First-principles data

formula  space group  functional  largest spin moment on one atom [μB]
K<sub>2</sub>FeGeTe<sub>4</sub>  I-42m, tetragonal  LDA  3.100